Simulation summary

Compound & Symmetry & Case & Method & Result \\
\hline
Ga$_{2}$SnS & I$\bar{4}$2d & - & r²SCAN+SOC & formation energy per atom -0.29 eV/atom \\
Ni$_{2}$AuGa & Fm$\bar{3}$m & - & LAK & formation energy per atom -0.05 eV/atom \\
BaSrCa$_{2}$O$_{2}$Se$_{2}$ & P3m1 & - & TASK & computed band gap E$_{g}$ 4.83 eV \\
InAl$_{2}$P$_{3}$ & Imm2 & +1.2% biaxial strain in the (001) plane & r²SCAN & V/N 22.3 Å3/atom \\
CaZn$_{7}$O$_{8}$ & P3m1 & - & SevenNet-l3i5 (machine-learned potential) & V/N 13.0 Å3/atom \\
Cd$_{2}$ZrO$_{4}$ & Imma & - & LDA & conduction-band effective mass 0.31 m_0 \\
GaAl2P2As & P3m1 & +2% uniaxial strain along [11-20] & r²SCAN & computed E$_{g}$^dir 1.857 eV \\
Ba$_{2}$MgO$_{3}$ & Immm & - & BEEF-vdW & lowest zone-centre optic mode frequency (negative when imaginary) -221.7 cm-1 \\
MnPbAl2 & I4/mmm & - & HISS & net magnetic moment μ 1.07 μB/atom \\
PtTe$_{2}$ & P$\bar{3}$m1 & -1.6% biaxial strain in the (0001) plane & r²SCAN & DOS near E$_{F}$ (about ±0.2 eV) 0.352 states/eV per atom; average electron speed at the Fermi level 4.914 10⁵ m/s; energy relative to the unstrained structure 6.262 meV per atom; mean biaxial stress (tension positive) -2.327 GPa \\
Cd2InPN4 & Pmn21 & - & GGA-PBEsol & V/N 13.3 Å3/atom \\
CsKTl$_{2}$O$_{2}$ & Cm & - & HSE & computed E$_{g}$^dir 2.443 eV \\
In6NP2As3 & P3m1 & +1% biaxial strain in the (0001) plane & PET-OMAD-S (machine-learned potential) & lowest zone-centre optic mode frequency (negative when imaginary) 27.84 cm-1 \\
AgGaSe$_{2}$ & P$\bar{4}$m2 & - & r²SCAN & energy relative to the I$\bar{4}$2d phase 35.01 meV per atom \\
ZnAl$_{2}$SeTe$_{3}$ & P1 & -2.25% uniaxial strain along [001], other dimensions held & r²SCAN+SOC & energy relative to the unstrained structure 3.582 meV per atom; σ (uniaxial, tension positive) -1.772 GPa \\
SrPtBi$_{2}$ & Cmmm & - & GGA-PBEsol & computed band gap E$_{g}$ 0.00 eV \\